First-principles data

[r²SCAN] Ba6SrMg2 (C2/m, No. 12): formation energy = -0.01 eV/atom